First-principles data

formula	theory	remark	forward activation energy from the local minimum immediately preceding the transition state [eV]	reverse activation energy relative to the adjacent product-side local minimum [eV]
the reaction AlHCl* → AlH* + Cl* on η2-CuAl(001)	non-spin-polarized r²SCAN+rVV10//rev-vdW-DF2	the same calculation in rev-vdW-DF2 missed its lab check; these minima needn't be the lowest	0.452	0.350
*CH2CCH(CH2)O + *O → *CH2CH(O)CCH + *OH on Ir(100)	non-spin-polarized r²SCAN+rVV10//rev-vdW-DF2	the same calculation in rev-vdW-DF2 missed its lab check; these minima needn't be the lowest	0.710	0.215